Simulation summary

CaSi(BO3)2 (space group R-3)
functional: DFT-HSE06
calculated minimum vertical gap between the valence and conduction bands: 7.96 eV